Formula  Case  Functional  Result
α-cristobalite SiO2(101) with 4.9 single silanols per nm²  reaction O-H* + BMe3 → O-BMe2* + CH4 (first ligand exchange), 1.63 nm² cell  r2SCAN+rVV10  TS bond length of the new H-C bond 1.39 Å; TS bond length of the new B-O bond 1.74 Å; TS bond length of the scissile O-H bond 1.22 Å; TS bond length of the scissile B-C bond 1.76 Å; lower limit of the transition-state imaginary vibrational frequency 1164 cm^-1
hydroxylated m-HfO2(-111) (2.3 terminal OH nm⁻², 2.3 bridging OH nm⁻²)  reaction O-H* + HfCp(NMe2)3 → O-Hf(NMe2)3* + CpH (first ligand exchange), surface supercell of 1.31 nm²  r2SCAN+rVV10  transition-state interatomic distance of the H–C bond made in the reaction 1.29 Å; transition-state interatomic distance of the Hf–O bond made in the reaction 2.03 Å; TS bond length of the O–H bond that is cleaved 1.39 Å; TS bond length r(Hf–C), shortest of 5 bonds broken in the reaction 2.68 Å; length of the longest of 5 scissile Hf–C bonds in the TS geometry 3.56 Å; lower limit of the transition-state imaginary frequency 896 cm^-1